## InSbTe2S (space group Cm, No. 8)
HSE06+D3(BJ) results
remark: doubtful: the cell and its end members may not have kept one structure
ΔE_mix vs. P3m1 InSbS3 and P3m1 InSbTe3: 36.05 meV atom⁻¹

## In2Sb2TeS5 (space group Cm)
HSE06+D3(BJ) results
ΔE_mix vs. P3m1 InSbS3 and P3m1 InSbTe3: 50.49 meV atom⁻¹